Task: estimate the r2SCAN result for TmCrGe (space group P-62m).
Answer: ΔH_f -0.63 eV atom⁻¹

Task: estimate the r2SCAN+DMFT at 600 K with a fixed double counting result for tetragonal MgNiPd₂ (space group P4/mmm) (double counting: fixed, bands: r2scan, kelvin: 600).
Answer: DMFT magnetic-ion character of the band-edge states (lesser of the two edge values, 0 if there is no gap or a broad band defines it) 0.00 %

Task: estimate the r2SCAN+rVV10 result for Bi4Fe2O9 (space group C2).
Answer: mean atomic volume 15.1 A^3/atom

Q: What does r2SCAN give for YMgAuO3 (space group R-3m)?
A: The magnetic moment is 0.00 μB/atom.

Q: What does r2SCAN give for Sr3NiO5 (space group P4/mmm) (remark: the magnetic order is undecided)?
A: The largest site-resolved magnetic moment is 0.60 μ_B, the saturation magnetization is 0.07 T, the absolute spin polarisation at the Fermi level is 74 % and the energy of the lowest non-ferromagnetic order relative to the ferromagnetic state is 0.0 meV per magnetic atom.

Q: What does r2SCAN give for the (201̄) surface plane of monoclinic CuV₈O₂₀ (space group P2/m)?
A: The work function Φ is 6.83 eV.

Q: What does r2SCAN give for rhombohedral SrGePN₃ (space group R3̄m)?
A: The mass density is 4.19 g cm⁻³, the decomposition energy ΔE_d (compound minus competing phases) is 213 meV/atom and the atomization energy per atom is 4.57 eV atom⁻¹.

Q: What does HSE06 fit to orders, Monte Carlo give for rhombohedral MnTcO₃ (space group R3c) (transition: Néel)?
A: The Néel temperature from HSE06 energy mapping is 365 K.